Computed values

Q: What does rev-vdW-DF2 give for the transition state for diffusion of H into the stepped Rh(211) surface (H areal density 1.4 nm⁻², path endpoints: lowest-energy subsurface sites ≤ 2.15 Å and 2.15–4.3 Å deep)?
A: The maximum host-atom displacement is 0.17 angstrom and the host strain energy E_strain is 0.34 eV.